DFT results

| formula | symmetry | case | method | remark | WF [eV] |
|---|---|---|---|---|---|
| Ta5Mo4 | I4/mmm | (100) surface, 9.6 Å film | DFT (r2SCAN) | - | 4.0 |
| Mn-Fe-Pt-Pd compound MnFe3PtPd | - | (110) film, slab thickness of about 8 Å, indexed in the ordered cell, Mn atoms nearest the surface replaced with Ti | DFT (r2SCAN) | doubtful | 4.7 |
| orthorhombic Ba-Rh-Au compound Ba5RhAu2 | Pbam | (010) facet, thickness t = 13.4 Å | hybrid DFT (HSE06) | doubtful: the cells may differ in a second way, such as a distortion that only some of them made, so their differences needn't come from the stated change | 2.3 |
| tetragonal Rh-Pt compound Rh5Pt2 | I4/mmm | (100) facet, thickness t = 5.4 Å | r2SCAN+SOC | doubtful: the cells may differ in a second way, such as a distortion that only some of them made, so their differences needn't come from the stated change | 5.1 |
| hexagonal Ti-Zn compound TiZn3 | P63/mmc | (0001) facet, thickness t = 10.7 Å | DFT-PBEsol | - | 4.1 |
| hexagonal Ti-Cu-Al compound TiCu2Al | P63/mmc | (10-10) facet, thickness t = 3.5 Å | optPBE-vdW | - | 4.1 |
| rhombohedral Pt-Cu compound PtCu6 | R-3 | (10-11) facet, thickness t = 12.9 Å | MS0 | - | 4.4 |
| orthorhombic Sr-Mg-Pd compound SrMgPd | Pnma | (100) facet, thickness t = 7.5 Å | optB88-vdW | - | 3.8 |
| rhombohedral vanadium tungsten germanide (V3W3Ge2) | R32 | (10-10) facet, thickness t = 7.9 Å | DFT-PBEsol | - | 4.3 |
| BaIn4Sb2 | C2/m | (010) surface, 7.6 Å film | hybrid DFT (HSE06) | - | 3.7 |
| SrZnGa2 | Cmcm | (001) surface, 13.4 Å film | r2SCAN+SOC | - | 2.2 |
| cubic Mg-Pt-Pd-Al compound MgPtPdAl | F-43m | (110) facet, thickness t = 13.1 Å | DFT (r2SCAN) | - | 4.5 |
| CaZnGa3 | I4mm | (100) surface, 8.3 Å film | r2SCAN+SOC | - | 4.0 |
| tetragonal Ni-Cu-Al compound Ni2CuAl | I4/mmm | (100) facet, thickness t = 3.7 Å | DFT (r2SCAN) | - | 4.7 |
| orthorhombic V-Ru compound V3Ru | Cmcm | (001) facet, thickness t = 8.4 Å | DFT-PBEsol | - | 4.8 |
| hexagonal scandium palladium silicide (ScPdSi) | P-6m2 | (11-20) facet, thickness t = 10.6 Å | r2SCAN+SOC | doubtful: the cells may differ in a second way, such as a distortion that only some of them made, so their differences needn't come from the stated change | 4.2 |